Simulation summary

Q: What does r2SCAN give for Nb at an Hf site in a-Hf41Si11N48 (sample mean, one value per site) (remark: not checked against measurements; a learned potential made the glass; sites were chosen for an easy hop of the host's atom)?
A: The binding energy to a neighboring Hf vacancy (positive = attractive) is -0.31 eV.